DFT results

Q: What does GGA-PBEsol give for CuZn₄Sr (space group #65)?
A: The DOS within ~0.4 eV of E_F is 0.440 states/eV per atom and the Γ-point frequency of the computational cell's topmost phonon branch is 225.1 cm^-1.

Q: What does r²SCAN give for a neutral strontium vacancy in Au₅Sr (space group #191) (54-atom supercell)?
A: The DOS within ~0.4 eV of E_F is 0.311 states/eV per atom.

Task: estimate the GGA-PBE result for a neutral Zr-on-Hf antisite in HfZrCO (space group R3m) (28-atom cell).
Answer: DOS within ~0.4 eV of E_F 0.286 states/eV per atom

Task: estimate the GFN1-xTB (tight binding) result for SnGe₂CSi₈ (space group #8).
Answer: DOS within ~0.4 eV of E_F 0.152 states/eV per atom and Γ-point frequency of the computational cell's topmost phonon branch 618.3 cm^-1